Calculated properties

compound; symmetry; theory; transverse sound velocity vt of the polycrystalline aggregate [km/s]; Debye temperature from elastic constants [K]
Cu3SnSb; P21/m; PBEsol; 1.505; 198.9